Simulation summary

PtAu2Cu4 (space group I4/mmm) by rVV10 -> density of states within about 0.2 eV of the Fermi energy 0.322 states/eV per atom